Simulation summary

crystal	symmetry	system	theory	remark	impurity–vacancy binding energy (positive if attractive) [eV]
TiAl3	I4/mmm	Hf migration by the vacancy mechanism, on Al's site, paired with a vacancy of Al	optB86b-vdW on r2SCAN geometries	not checked against measurements; the host rearranges differently round the pair and the lone vacancy	0.66